DFT results

compound, system, method, remark, result
"TiN(111) covered by a complete O layer continuing the N sublattice, with H on one third of the O atoms", "MoO2Cl2 adsorbed, 0.93 nm² supercell", r2SCAN+rVV10, crowded by its periodic images; the adsorbed molecule is an ion, "adsorption-induced dipole moment per cell, positive if its positive end points away from the surface -1.01 e Å; work-function shift on adsorption 1.97 eV; shift in the adsorption energy due to zero-point vibrations -0.07 eV; entropy change upon adsorption within the harmonic approximation, T = 250 °C, p = 1 bar -181 J/(mol K)"
"methylated amorphous SiO2 (a model of SiOCH), with 2.8 Si-CH3 and 1.4 OH per nm²", "bis(dimethylamino)dimethylsilane adsorbed, 1.45 nm² cell", r2SCAN+rVV10, one patch of a glass that a learned potential made; the slab may have a lower form, "adsorption-induced dipole moment per cell, positive if its positive end points away from the surface 0.40 e Å; shift in the adsorption energy due to zero-point vibrations 0.04 eV; entropy change upon adsorption within the harmonic approximation, T = 250 °C, p = 1 bar -195 J/(mol K)"
clean tungsten (110) surface, "H2O adsorbed on a full inhibitor layer of chlorotrimethylsilane (bound by SiMe3Cl → SiC3H9* + Cl*; 2.0 per nm²), 1.48 nm² supercell", r2SCAN+rVV10, includes a rearrangement of the surface, "adsorption-induced dipole moment per cell, positive if its positive end points away from the surface 0.03 e Å; work-function shift on adsorption -0.03 eV; shift in the adsorption energy due to zero-point vibrations 0.08 eV; entropy change upon adsorption within the harmonic approximation, T = 250 °C, p = 1 bar -144 J/(mol K)"
amorphous HfO2 surface with an OH density of 6.7 nm⁻², "butanethiol adsorbed, 1.19 nm² supercell", r2SCAN+rVV10, one patch of a glass that a learned potential made, "adsorption-induced dipole moment per cell, positive if its positive end points away from the surface 0.09 e Å; shift in the adsorption energy due to zero-point vibrations 0.05 eV; entropy change upon adsorption within the harmonic approximation, T = 250 °C, p = 1 bar -186 J/(mol K)"
buckled-dimer p(2×2) phase of the clean (100) face of silicon, "B2H6 adsorbed, 1.18 nm² supercell", r2SCAN+rVV10, -, "adsorption-induced dipole moment per cell, positive if its positive end points away from the surface 0.25 e Å; shift in the adsorption energy due to zero-point vibrations 0.01 eV; entropy change upon adsorption within the harmonic approximation, T = 250 °C, p = 1 bar -134 J/(mol K)"
clean ruthenium (0001) surface, "(diethylamino)trimethylsilane adsorbed, 1.01 nm² supercell", r2SCAN+rVV10, -, "adsorption-induced dipole moment per cell, positive if its positive end points away from the surface 0.94 e Å; work-function shift on adsorption -1.71 eV; shift in the adsorption energy due to zero-point vibrations -0.06 eV; entropy change upon adsorption within the harmonic approximation, T = 250 °C, p = 1 bar -209 J/(mol K)"
clean molybdenum (110) surface, "trimethoxy(propyl)silane adsorbed, 1.12 nm² supercell", r2SCAN+rVV10, the adsorbed molecule has a nearly broken bond, "adsorption-induced dipole moment per cell, positive if its positive end points away from the surface 0.82 e Å; work-function shift on adsorption -1.35 eV; shift in the adsorption energy due to zero-point vibrations 0.00 eV; entropy change upon adsorption within the harmonic approximation, T = 250 °C, p = 1 bar -258 J/(mol K)"
"NH2/NH-terminated amorphous Si3N4 (4.3 NH2/nm², 4.3 NH/nm²)", "H2 adsorbed on a full inhibitor layer of HCOOH (bound by HCOOH + NH2* → CHO2* + NH3; 4.3 per nm²), 1.16 nm² supercell", r2SCAN+rVV10, one patch of a glass that a learned potential made; the slab has a lower form, "adsorption-induced dipole moment per cell, positive if its positive end points away from the surface 0.00 e Å; shift in the adsorption energy due to zero-point vibrations 0.06 eV; entropy change upon adsorption within the harmonic approximation, T = 250 °C, p = 1 bar -78 J/(mol K)"
bare Cu(111), "1,2-ethanedithiol adsorbed, 0.88 nm² cell", r2SCAN+rVV10, -, "adsorption-induced dipole moment per cell, positive if its positive end points away from the surface 0.79 e Å; work-function shift on adsorption -1.62 eV; shift in the adsorption energy due to zero-point vibrations 0.02 eV; entropy change upon adsorption within the harmonic approximation, T = 250 °C, p = 1 bar -171 J/(mol K)"
amorphous Al2O3 surface with an OH density of 7.2 nm⁻², "H2 adsorbed on a full inhibitor layer of 1,2,4-triazole (bound by triazole + OH* → C2H2N3* + H2O; 2.7 per nm²), 1.11 nm² supercell", r2SCAN+rVV10, one patch of a glass that a learned potential made; the slab has a lower form, "adsorption-induced dipole moment per cell, positive if its positive end points away from the surface -0.01 e Å; shift in the adsorption energy due to zero-point vibrations 0.10 eV; entropy change upon adsorption within the harmonic approximation, T = 250 °C, p = 1 bar -98 J/(mol K)"
amorphous TiO2 with 4.1 OH per nm², "MoOCl4 adsorbed, 1.46 nm² cell", r2SCAN+rVV10, one patch of a glass that a learned potential made, "adsorption-induced dipole moment per cell, positive if its positive end points away from the surface -0.18 e Å; shift in the adsorption energy due to zero-point vibrations 0.05 eV; entropy change upon adsorption within the harmonic approximation, T = 250 °C, p = 1 bar -190 J/(mol K)"
m-ZrO2(-111) hydroxylated with 4.5 bridging OH nm⁻², "Mo(CO)6 adsorbed, 1.33 nm² supercell", r2SCAN+rVV10, -, "adsorption-induced dipole moment per cell, positive if its positive end points away from the surface 0.16 e Å; shift in the adsorption energy due to zero-point vibrations 0.02 eV; entropy change upon adsorption within the harmonic approximation, T = 250 °C, p = 1 bar -174 J/(mol K)"